DFT results

[scalar-relativistic CCSD(T)] pair of neutral H and Ba atoms in vacuum, energies in the center-of-mass system, classical scattering by the repulsive branch of the lowest state identified (remark: not checked against measurements; less sure, as one determinant describes the pair poorly): momentum-transfer cross section (at 1000 eV) = 0.225 Å², momentum-transfer cross section (at 3000 eV) = 0.0729 Å²
[scalar-relativistic MP2] pair of neutral Ge and Ru atoms in vacuum, energies in the center-of-mass system, classical scattering by the repulsive branch of the lowest state identified (remark: not checked against measurements; far from CCSD(T), as second order isn't enough): momentum-transfer cross section (at 100 eV) = 4.27 Å²
[scalar-relativistic LDA] an isolated pair of neutral Li and Nb atoms, lowest electronic state found, classical scattering by the repulsive part of the potential, by centre-of-mass energy (remark: not checked against measurements): momentum-transfer cross section (at 100 eV) = 1.95 Å², momentum-transfer cross section (at 300 eV) = 1.02 Å², momentum-transfer cross section (at 1000 eV) = 0.436 Å², momentum-transfer cross section (at 3000 eV) = 0.163 Å²
[scalar-relativistic CCSD(T)] pair of neutral Xe and Cs atoms in vacuum, energies in the center-of-mass system, classical scattering by the repulsive branch of the lowest state identified (remark: not checked against measurements): momentum-transfer cross section (at 100 eV) = 7.25 Å², momentum-transfer cross section (at 300 eV) = 4.25 Å²
[scalar-relativistic Hartree-Fock] an isolated pair of neutral Li and Mn atoms, lowest electronic state found, classical scattering by the repulsive part of the potential, by centre-of-mass energy (remark: not checked against measurements): momentum-transfer cross section (at 100 eV) = 1.57 Å², momentum-transfer cross section (at 300 eV) = 0.749 Å², momentum-transfer cross section (at 1000 eV) = 0.299 Å², momentum-transfer cross section (at 3000 eV) = 0.111 Å²
[scalar-relativistic MP2] pair of neutral Nb and Ru atoms in vacuum, energies in the center-of-mass system, classical scattering by the repulsive branch of the lowest state identified (remark: not checked against measurements; less sure, as one determinant describes the pair poorly; far from CCSD(T), as second order isn't enough): momentum-transfer cross section (at 100 eV) = 4.31 Å², momentum-transfer cross section (at 300 eV) = 2.96 Å², momentum-transfer cross section (at 1000 eV) = 1.75 Å², momentum-transfer cross section (at 3000 eV) = 0.930 Å²
[scalar-relativistic PBE0] pair of neutral Be and Au atoms in vacuum, energies in the center-of-mass system, classical scattering by the repulsive branch of the lowest state identified (remark: not checked against measurements): momentum-transfer cross section (at 100 eV) = 2.51 Å², momentum-transfer cross section (at 300 eV) = 1.42 Å², momentum-transfer cross section (at 1000 eV) = 0.658 Å², momentum-transfer cross section (at 3000 eV) = 0.290 Å²
[scalar-relativistic MP2] pair of neutral Te and Ba atoms in vacuum, energies in the center-of-mass system, classical scattering by the repulsive branch of the lowest state identified (remark: not checked against measurements; less sure, as one determinant describes the pair poorly): momentum-transfer cross section (at 1000 eV) = 2.19 Å², momentum-transfer cross section (at 3000 eV) = 1.15 Å²
[scalar-relativistic CCSD(T)] an isolated pair of neutral Sc and Hg atoms, lowest electronic state found, classical scattering by the repulsive part of the potential, by centre-of-mass energy (remark: not checked against measurements): momentum-transfer cross section (at 100 eV) = 4.68 Å²
[scalar-relativistic CCSD(T)] pair of neutral As and W atoms in vacuum, energies in the center-of-mass system, classical scattering by the repulsive branch of the lowest state identified (remark: not checked against measurements; less sure, as one determinant describes the pair poorly): momentum-transfer cross section (at 100 eV) = 4.70 Å²
[scalar-relativistic r2SCAN] an isolated pair of neutral N and Ta atoms, lowest electronic state found, classical scattering by the repulsive part of the potential, by centre-of-mass energy (remark: not checked against measurements): momentum-transfer cross section (at 100 eV) = 2.63 Å², momentum-transfer cross section (at 300 eV) = 1.65 Å², momentum-transfer cross section (at 1000 eV) = 0.848 Å², momentum-transfer cross section (at 3000 eV) = 0.406 Å²
[scalar-relativistic r2SCAN] pair of neutral K and Cr atoms in vacuum, energies in the center-of-mass system, classical scattering by the repulsive branch of the lowest state identified (remark: not checked against measurements): momentum-transfer cross section (at 100 eV) = 3.28 Å², momentum-transfer cross section (at 300 eV) = 1.87 Å², momentum-transfer cross section (at 1000 eV) = 0.959 Å², momentum-transfer cross section (at 3000 eV) = 0.447 Å²